r²SCAN+rVV10 run on orthorhombic ClCuMgS9Zn8 in Pmc21 finished: total magnetic moment per atom = 0.00 μB per atom